crystal  system  functional  remark  ¹⁷O C_Q [MHz]  EFG tensor asymmetry
amorphous InGaZnO4 (cooled at 270 K/ps)  O atom (neighbours Ga at 1.99 Å (which has 5 O), In at 2.07 Å (5 O), In at 2.07 Å (4 O); 3.12 Å from the defect) at an O vacancy holding one H (charge +1; as H on metal; the missing O was bonded to 2 In, 1 Ga and 1 Zn; nearest metals In at 2.0 Å, Zn at 2.2 Å, In at 2.8 Å, Ga at 3.3 Å and Ga at 3.5 Å)  r²SCAN  such values missed their lab check; a learned potential made the glass; includes a lasting rearrangement of the glass  5.39  0.41